[r²SCAN] Cu2NaO2 in No. 62: magnetic moment = 0.0 μB per atom